monoclinic ordered AgTe₁.₅S₀.₅ [Cc, No. 9] was studied in r²SCAN+rVV10, where its density equals 6.69 g/cm³, its energy above competing phases equals 50 meV/atom and its cohesive energy equals 2.83 eV/atom.
triclinic Y₁₂Si₅S₂₈ [P1, No. 1] was studied in r²SCAN+rVV10, where its shear modulus equals 35 GPa and its Young's modulus equals 91 GPa.
Within r2SCAN meta-GGA, orthorhombic MnCo₃Ge₂ [Pmma, No. 51] is found to have a shear modulus of 62 GPa and a Young's modulus of 166 GPa.
orthorhombic Cu₂GeSe₂S [Imm2, No. 44] was studied in r2SCAN meta-GGA, where its density equals 5.26 g/cm³, its energy above competing phases equals 32 meV/atom and its states at Fermi level equals 0.15 per eV per atom.
hexagonal LaGa₂ [P6/mmm, No. 191] was studied in DFT (PBEsol), where its density equals 6.67 g/cm³, its energy above competing phases equals -56 meV/atom and its states at Fermi level equals 0.53 per eV per atom.
Within r2SCAN meta-GGA, orthorhombic ZnAlAsS [Pca2₁, No. 29] is found to have a shear modulus of 39 GPa and a Young's modulus of 100 GPa.
A (041) slab of orthorhombic ZrTe₅ (zirconium pentatelluride) [Cmcm, No. 63] was studied in r²SCAN+D4, where its surface energy equals 0.20 J/m².
Within r2SCAN meta-GGA, a (101) slab of tetragonal Y₄Cu₂AuSb₈ [I-42m, No. 121] (remark: on (101), O next to Y, H to Sb and Y) is found to have a barrier to splitting adsorbed H2O in r2SCAN of 0.78 eV and a transition-state energy for splitting H2O in r2SCAN of -0.227 eV.
Within HSE06+D3, tetragonal CdBeS₂ [I-42d, No. 122] is found to have a volume of 18.3 Å³ per atom.
orthorhombic ScTi₂N [Cmmm, No. 65] was studied in DFT (PBEsol), where its energy of formation equals -1.02 eV per atom.
Within r2SCAN meta-GGA, MnP-type WP [Pnma] is found to have an energy of formation of -0.39 eV per atom.
Within r2SCAN meta-GGA, a (110) slab of tetragonal LaAl₄ [I4/mmm, No. 139] is found to have a surface energy of 0.86 J/m².
Within r²SCANh, monoclinic Lu₈Bi₇NbO₃₂ [C2, No. 5] is found to have a volume of 12.4 Å³ per atom.
orthorhombic BiInTe [Pnma, No. 62] was studied in vdW-DF-cx, where its energy of formation equals -0.18 eV per atom.
orthorhombic Y₂Al₃Si [Pmm2, No. 25] was studied in r2SCAN meta-GGA, where its bulk modulus equals 75 GPa.
orthorhombic Zr₃B₄ [Immm, No. 71] was studied in r2SCAN meta-GGA, where its bulk modulus equals 197 GPa.
Within r²SCAN, from the Fermi surface, orthorhombic LaCu₃Al₂ [Cmmm, No. 65] is found to have a mean plasma frequency of 4.96 eV.
Within the study of a defect (r²SCAN, against HSE06's band edges), Si_S in monoclinic Tm₂S₃ (dithulium trisulfide) [P2₁/m, No. 11] is found to have a defect's formation energy in mid-gap, under the growth that favours it of 1.96 eV.
Within r2SCAN meta-GGA, cubic Hf₆Ni₈Be₁₅ [Fm-3m, No. 225] is found to have a density of 8.54 g/cm³, an energy above competing phases of -11 meV/atom, a cohesive energy of 4.99 eV/atom and a states at Fermi level of 0.54 per eV per atom.
tetragonal BaZrN₂ [P4/nmm, No. 129] was studied in HSE06 with spin-orbit coupling where it matters, at 300 K, where its density-of-states mass of the holes in HSE06 equals 0.88 mₑ.
monoclinic BiMgS₂Br [C2/m, No. 12] was studied in r2SCAN meta-GGA, where its volume equals 24.1 Å³ per atom.
Within HSE06 hybrid DFT, cubic Ba₄TiBi₄ [P-43n, No. 218] is found to have a calculated least direct gap of 1.36 eV and a calculated band gap with spin-orbit coupling of 0.93 eV.
Within r²SCAN+U, tetragonal FeSbO₄ (ferric antimonate) [I4₁md, No. 109] is found to have a largest atomic moment of 4.00 μB, a magnetisation of 0.00 T and a lead of parallel spins over the best other order of -102 meV per magnetic atom.
monoclinic In₂TeSe₄ [C2/m, No. 12] (elements: metals) was studied in r²SCAN+rVV10, where its energy of the cheapest swap of two unlike atoms equals 1.59 eV.
Rb3GdBr6 [C2] was studied in HSE06 hybrid DFT, where its calculated band gap equals 5.60 eV.
monoclinic Cu₂CdSiSeS₃ [Cm, No. 8] was studied in HSE06 hybrid DFT, where its calculated least direct gap equals 2.10 eV, its calculated band gap with spin-orbit coupling equals 2.08 eV, its density equals 4.55 g/cm³ and its energy above competing phases equals 7 meV/atom.
Within G₀W₀@r²SCAN (with r²SCAN's spin-orbit coupling added), triclinic Bi(N₃)₃ (bismuth(III) azide) [P-1, No. 2] is found to have a calculated least direct gap by G0W0 with spin-orbit coupling of 3.39 eV and a calculated excess of the least direct gap over the band gap by G0W0 with spin-orbit coupling of 0.04 eV.
monoclinic TlIn₅S₇ [P2₁/m, No. 11] was studied in r2SCAN meta-GGA, where its bulk modulus equals 45 GPa.
Within r2SCAN meta-GGA, a (105) slab of tetragonal HfZn₈Si₇Sb₁₆ [I-4, No. 82] is found to have a surface energy of 0.62 J/m².
Within r²SCAN+rVV10, against HSE06's band edges, Cu_Zn in cubic ordered ZnTe₀.₇₅Se₀.₂₅ [P-43m, No. 215] is found to have a defect's acceptor level, above the valence-band top of 0.63 eV, a defect's deepest level, from the nearer band edge of 0.63 eV, a peak of the defect's emission of 1.30 eV and a defect's classical barrier to capture of 2.64 eV.
A (10-1) slab of monoclinic Nb₆C₅ [C2/m, No. 12] was studied in r2SCAN meta-GGA, where its work function equals 3.66 eV.
hexagonal CaNiAl₉ [P6₃/mmc, No. 194] was studied in r2SCAN meta-GGA, where its density equals 2.94 g/cm³, its energy above competing phases equals 2 meV/atom, its cohesive energy equals 3.81 eV/atom and its states at Fermi level equals 0.29 per eV per atom.